1. amorphous indium gallium zinc oxide with an atomic ratio of In:Ga:Zn = 5:1:6, O atom (bonded to 1 In and 3 Zn; 3.27 Å from the defect) at an O vacancy (charge +2; the missing O was bonded to 1 In and 3 Zn; nearest metals Zn at 2.2 Å, In at 2.3 Å, Zn at 2.3 Å, Zn at 2.9 Å and Zn at 3.7 Å): r2SCAN (remark: not checked against measurements; a learned potential made the glass; includes a lasting rearrangement of the glass; without the cell's charged background, about 0.2 eV higher per unit of positive charge; with the core hole its sign may differ) initial-state O 1s core-level binding energy shift relative to the O average in the defect-free film 0.11 eV, ΔEB(O 1s, initial state) with respect to the same site in the defect-free cell 0.19 eV
2. gaseous BMeEt, name: ethyl(methyl)boron: binary-encounter-Bethe (BEB) theory on Hartree-Fock orbitals with an ωB97M-V threshold (remark: this method missed its lab check) total electron-impact ionization cross section at the peak 10.8 Å²
3. amorphous SiO2 surface with 4.1 OH groups per nm², band of the symmetric Si-O stretch of O bonded to two Si (mixed with the motion of the slab's own bonds; rock of CH2 bonded to C and Si; one mode per cell) at the reacting site before the step O-H* + O-Si(nPr)Cl2* → (O)2Si(nPr)Cl* + HCl (earlier: Si(nPr)Cl3 binds at O-H and loses Cl as HCl), 1.5 nm² cell: PBEsol (remark: one small patch, and a learned potential made the glass) avg. bond length (stretching bonds) 1.642 Å
4. zircon (ZrSiO4), hydrogen–vacancy defect pair (H_{i}–V_{O}), charge 0, spin 1/2, about Cs symmetry, nucleus: Si with 1 H at 1.47 Å and 3 O at 1.61 to 1.62 Å, 3.2 Å from the atom with the most spin: HSE06 (remark: this charge is never the stable one; the isotropic part lacks core polarization) ²⁹Si A-tensor principal component of least magnitude -220 MHz, median-magnitude eigenvalue of A(²⁹Si) -221 MHz, largest-magnitude principal value of the ²⁹Si hyperfine tensor -238 MHz